Computed values

MgBe4Au3 in R3 / DFT (PBE) / V/N: 13.3 A^3/atom
Sr2ZrTiO6 in I4/m / rigid-ion Morse (force field) (remark: doubtful) / total-energy difference E − E_Pmm2: -23.54 meV atom⁻¹
bismuth(III) oxychloride in Pnma / PBE0@PBE / computed Eg: 4.74 eV [measured: BiOCl (P4/nmm): band gap 3.21 eV (undoped)]
YAl4N5 in C2/m / MACE-MPA-0 (machine-learned potential) / G_VRH: 101.0 GPa / E_Hill: 249.6 GPa / VRH Poisson's ratio: 0.236 / polycrystalline longitudinal elastic wave velocity vl: 8.232 km/s / vt (polycrystal): 4.837 km/s / Debye temperature (elastic): 734.4 K